Simulation summary

the reaction cyclo[C(CH2CH3)CH2CH2CHCH]* → EtCpH* + H* on Al/Ru-terminated RuAl(110), EtCpH: 1-ethylcyclopentadiene by rev-vdW-DF2 (remark: not checked against measurements) -> ΔE_rxn (species adsorbed separately) -0.41 eV
reaction HfHCp(NH)* → HfH(NH)* + (Cp)* on Hf/N-terminated HfN(100) by rev-vdW-DF2 (remark: this method puts whole depositions too far uphill) -> ΔE_rxn (species adsorbed separately) 1.02 eV
surface reaction CH2CCH2* → CH2CCH* + H* over η2-CuAl(001) (Al/Cu termination, b < c < a setting) by r2SCAN+rVV10//rev-vdW-DF2 (remark: not checked against measurements) -> ΔE_rxn (species adsorbed separately) 0.89 eV
H-terminated Si(110) (one H per surface Si atom), etch step (*Si)(*SiH)2SiH + Cl2(g) → (*Si)(*SiH)SiHCl + *SiHCl (Cl2 breaking the Si-Si chain bond), computational cell spanning 1.25 nm² in the surface plane by RPBE//r2SCAN+rVV10 (remark: not checked against measurements) -> relative energy of the product (separated reactants = 0) -1.07 eV, net energy change from non-interacting reactants to product at the preferred site among those tested -1.55 eV